First-principles data

We ran ensemble Monte Carlo (on r2SCAN's valleys corrected by HSE06) on Zn2Ge2As3P (space group C2) and found that its electron drift velocity v_d at E = 100 kV/cm is 0.63 10⁷ cm/s.
We ran ensemble Monte Carlo (on r2SCAN's valleys corrected by HSE06) on ZnSiAsP (space group I212121) and found that its electron drift velocity v_d at E = 100 kV/cm is 1.09 10⁷ cm/s.
We ran ensemble Monte Carlo (on r2SCAN's valleys corrected by HSE06) on ZnAlSbTe (space group R3m) and found that its electron drift velocity v_d at E = 100 kV/cm is 0.65 10⁷ cm/s.
When ScInS3 (space group Cmc21) (bands: r2scan, direction: fastest, kelvin: 300, field: 100, length: 50) is calculated with Monte Carlo on r2SCAN's valleys, the electron drift velocity v_d at E = 100 kV/cm is 0.08 10⁷ cm/s, the ensemble-averaged electron energy at a field strength of 100 kV/cm is 0.048 eV, the transient electron drift velocity averaged over the initial 50 nm at 100 kV/cm is 0.08 10⁷ cm/s and the MC-simulated electron mobility μ_n along the applied field is 9 cm²/(V s).
We ran ensemble Monte Carlo (on r2SCAN's valleys corrected by HSE06) on Cu2BeGeS4 (space group I-42m) and found that its electron drift velocity v_d at E = 100 kV/cm is 0.88 10⁷ cm/s.